Calculated properties

Task: estimate the r2SCAN+rVV10, against HSE06's band edges result for hydrogen in an interstitial position in GaSi₃Sb (Cc).
Answer: donor ionisation energy (EC − ED) 0.49 eV, acceptor ionisation energy (EA − EV) 0.39 eV, depth of the deepest CTL from the closest band edge 0.39 eV and H⁺ interstitial formation energy at the valence band edge 1.26 eV

Q: What does HSE06+D3 give for CdAl₂SeS₃ (Pnma)?
A: The volume is 22.8 Å3/atom.

Q: What does r2SCAN+rVV10 give for sulvanite-type copper tantalum telluride?
A: The mass per unit volume is 7.12 g/cm^3, the signed distance to the hull of all other phases (positive above) is -70 meV per atom and the cohesive energy is 4.14 eV/atom.

Task: estimate the r2SCAN meta-GGA result for LaY₂Co (Pnma).
Answer: mass per unit volume 5.73 g/cm^3 and cohesive energy 4.27 eV/atom

Task: estimate the r2SCAN meta-GGA result for Hf₃ZrC₃N (P6₃mc).
Answer: elongation of the Wulff shape 1.41, equilibrium crystal shape (ECS) flatness 1, proportion of the equilibrium particle surface occupied by the dominant facet type 44 %, Wulff-averaged surface energy 2.53 J/m^2, formation energy at a particle size of 5 nm -1.026 eV/atom and ECS sphericity 0.92

Task: estimate the r2SCAN+rVV10 result for the (11-1) surface of MgSnO2(OH)2 (Pm).
Answer: surface energy per unit area 1.05 J/m^2

Q: What does HSE06 hybrid DFT give for Sr₂Ca₃O(O₂)₄ (C2/m)?
A: The calculated Eg (direct) is 5.31 eV and the calculated band gap including spin-orbit coupling is 5.20 eV.

Q: What does r2SCAN meta-GGA give for Al2Se3 (Cc)?
A: The mass per unit volume is 3.81 g/cm^3, the signed distance to the hull of all other phases (positive above) is -44 meV per atom and the cohesive energy is 3.96 eV/atom.
When it is measured, the density is 3.91 g/cm³ (monoclinic). When Al2Se3 (phase not stated) is measured, the cohesive energy is 3.93 eV per atom (heats of formation).

Task: estimate the HSE06 hybrid DFT result for Cs3Sc2Br9 (P63/mmc).
Answer: calculated Eg (direct) 4.34 eV, calculated band gap including spin-orbit coupling 4.28 eV, mass per unit volume 3.77 g/cm^3 and signed distance to the hull of all other phases (positive above) -29 meV per atom

Q: What does HSE06 hybrid DFT give for La₂HfO₅ (C2/c)?
A: The calculated electronic band gap is 4.87 eV.

Q: What does r2SCAN meta-GGA give for the (01-18) surface of Sr3Mg4ON4 (R-3m)?
A: The surface energy per unit area is 0.79 J/m^2.

Task: estimate the r2SCAN meta-GGA result for GdAg₇TiV₇O₈F₃₂ (P1) (remark: the magnetic order is undecided).
Answer: highest magnetic moment on any atom 6.85 Bohr magnetons, magnetization 0.12 T and E(lowest non-FM order) − E(FM) 0.0 meV per magnetic atom

Task: estimate the r2SCAN+rVV10 result for zirconium ditelluride (P6₃mc).
Answer: volume 31.3 Å3/atom

Q: What does RPBE give for the (211) surface of LaCuPd2S4 (P42/mmc)?
A: The RPBE ΔE_ads(*O) is 0.79 eV, the CO adsorption energy using the revised PBE functional of Hammer, Hansen and Nørskov is -0.89 eV and the ΔE_O* − ΔE_CO* from RPBE is 1.68 eV.

Q: What does HSE06 hybrid DFT give for Cs₂ZnGeS₄ (C2)?
A: The calculated electronic band gap is 4.00 eV.

Task: estimate the r2SCAN+rVV10 result for a neutral oxygen vacancy in Li₃BiZn₂O₆ (C2/m).
Answer: change in total supercell magnetisation on introducing a vacancy 0.00 Bohr magnetons